Simulation summary

## SiCl<sub>4</sub> on bare alpha-Al<sub>2</sub>O<sub>3</sub>(0001), 0.73 intact molecules per nm²
r2SCAN+rVV10 results
remark: at best metastable, as a reacted form is lower in r2SCAN+rVV10
shortest bond from adsorbate Cl to surface Al: 2.48 Å
largest change in Si-Cl bond length on adsorption: 0.064 Å

## Al(C2H5)3Cl adsorbed on Al-terminated θ-CuAl2(001)
rev-vdW-DF2 results
shortest Cl–Al bond length between adsorbate and surface: 2.34 Å
length of the longest Al-C bond within the adsorbed species: 2.04 Å
longest C–C bond in the adsorbed species: 1.54 Å
Al–Cl bond distance in the adsorbate: 2.41 Å